Formula	Space group	System	Method	V/N [A^3/atom]
orthorhombic ordered Mg₀.₅Zn₀.₅O	#26	-	r²SCAN	11.8
tetragonal ordered Ba₀.₅Sr₀.₅Mg	#123	-	HSEsol	38.3
Rb2KZrOF5	I4mm	-	GGA-PBEsol	19.1
trigonal Bi₄Sb₂S₃	#164	+0.75% biaxial strain parallel to (0001)	HSE06+D3	28.7
monoclinic HfSnSi₂O₈	#10	-	GGA-PBEsol	10.0
hexagonal Be₂Hf	#191	-	HISS	13.1
tetragonal PtNb₂	#129	-	GGA-PBEsol	16.8
tetragonal AgCuMg₄	#123	-	r²SCAN	18.4
SrIr2Ge2	Fmmm	-	PET-OMAD-S (machine-learned potential)	18.6
orthorhombic CuLa₂C	#71	-	r²SCAN	25.6
cubic Mg₃Ca₅Si₄	#215	-	r²SCAN	26.8
monoclinic Y₂Si₂S₇	#12	-	SevenNet-l3i5 (machine-learned potential)	25.0